Compound, Symmetry, System, Method, Result
AlGaP2, P-4m2, -, PET-MAD-S 1.6 (machine-learned potential), average volume per atom 20.4 Å³ per atom
platinum palladium silicide (PtPdSi2), "P21/m, monoclinic", -, DFT-PBE, heat of formation -0.62 eV per atom
Pb2PF, "R-3m, rhombohedral", -, PET-MAD-S 1.6 (machine-learned potential), average volume per atom 22.7 Å³ per atom
Cu3AsS4, "Pmn21, orthorhombic", "Cl_S center (site 2 of 3), 1-in-16 replacement", DFT-PBE, lattice parameter along the a axis 7.447 Å; lattice parameter b 6.619 Å; length of lattice vector c 6.205 Å; average distance from the impurity site to the 4 nearest atoms 2.544 Å; relative change in mean atomic volume 1.411 %